{"compound": "TiVN₂", "space_group": "R3̄m, No. 166", "system": "+2.4% uniaxial strain along [11-20], other dimensions held", "method": "r2SCAN", "D(E) averaged from about 0.2 eV below to about 0.2 eV above EF [states/eV per atom]": 0.555, "average band velocity magnitude at EF [10⁵ m/s]": 4.458, "elastic strain energy [meV/atom]": 8.938, "uniaxial stress (+ tensile, − compressive) [GPa]": 12.61}
{"compound": "AlPTe₂Se₂", "space_group": "P1, No. 1", "method": "HSE06", "average electron effective mass [m₀]": 0.57}